First-principles data

scandium copper selenide (ScCuSe2) (R-3m); N12; volume 24 Å³ per atom
H2IKS (Pmma); mBEEF; m_e* 0.47 m_e